formula & symmetry & system & theory & remark & result \\
\hline
wurtzite AlN with Sc on 25% of the cation sites & - & (0001) film at 0% biaxial strain, one quasi-random Al36Sc12N48 cell, uniform polarization reversal through the layered hexagonal structure & DFT-r2SCAN & - & switched charge density along c divided by two (P$_{s}$) 117.2 μC/cm2 \\
β-Si3N4 & P63/m & Ge on Si's site next to interstitial H, charge 0, spin 1/2, about Cs symmetry, nucleus: Si with 4 N at 1.71 to 1.77 Å, 2.77 Å from the atom with the most spin, mean of 2 alike & PBEsol on HSE06 geometries & this charge is never the stable one & ∫(ρ↑ − ρ↓) dV over the atom's Voronoi cell 0.004 electrons \\
gaseous TiI⁻ & - & triplet, anion of: titanium monoiodide & ωB97M-V//ωB97X-D3(BJ) & the singlet is spin-contaminated, so the true gap is probably about twice this & relative electronic energy of the singlet (triplet = 0) 0.45 eV \\
bare a-HfO$_{2}$ & - & HfCl4 adsorbed, 1.19 nm² periodic slab model & transition-state theory on rev-vdW-DF2//r2SCAN+rVV10 & this method missed its lab check on desorption; one patch of a glass that a learned potential made; the adsorbed molecule has a nearly broken bond & activation energy for molecular desorption from the Arrhenius equation at 250 °C 3.07 eV; log10 k$_{des}$ (k$_{des}$ in s⁻¹) for desorption of the intact molecule at 150 °C -19.3; log10 k$_{des}$ (k$_{des}$ in s⁻¹) for desorption of the intact molecule at 250 °C -12.3; log10 k$_{des}$ (k$_{des}$ in s⁻¹) for desorption of the intact molecule at 350 °C -7.6; log10 k$_{des}$ (k$_{des}$ in s⁻¹) for desorption of the intact molecule at 450 °C -4.2 \\
T2-phase Ta$_{5}$GeB$_{2}$ & - & cell and coordinates from the r²SCAN meta-GGA & LAK & - & average carrier speed at the Fermi level 5.26 ×10⁵ m/s \\
an isolated pair of neutral Se and Sb atoms & - & lowest electronic state found, relative to the separate atoms & scalar-relativistic LDA & not checked against measurements & energy relative to the separated atoms at R = 1.3 Å 52.99 eV; energy relative to the separated atoms at R = 1.4 Å 33.91 eV; energy relative to the separated atoms at R = 1.5 Å 20.84 eV; energy relative to the separated atoms at R = 1.6 Å 11.87 eV; energy relative to the separated atoms at R = 1.8 Å 1.639 eV; energy relative to the separated atoms at R = 2 Å -2.745 eV \\
diamond cubic elemental silicon & - & substitutional cobalt impurity, uncharged, spin magnetic moment 1 μ$_{B}$ & HSE06 (partly with r2SCAN force constants) + T-matrix & not checked against measurements; leaves out scattering by the defect's spin or reorientation; rough, as its electronic state depends on the k-points & ν$_{res}$ for phonon scattering 2.0 THz \\
unsupported (111) nanosheet comprising 2 cationic layers of orthorhombic Pca21-Hf$_{0.5}$Zr$_{0.5}$O$_{2}$ & - & 4 H$_{2}$O adsorbed for every 45 Å² of each face, alternately stacked Hf and Zr planes, polar direction parallel to c & r2SCAN+rVV10 & not checked against measurements & bond length averaged over cation layer 1 counting inward from the face toward which the polarization points 2.123 Å; bond length averaged over cation layer 2 counting inward from the face toward which the polarization points 2.132 Å \\